At the DFT (r2SCAN) level, Ti at the Σ17 (530)[001] symmetrical tilt grain boundary in body-centred cubic Mo (substitutional at a Mo site 3.0 Å from the GB plane, one solute per 0.87 nm²) (remark: this method missed its lab check) shows an E_seg vs. substitutional solute in bulk Mo (E_seg < 0: segregation favored) of 0.08 eV.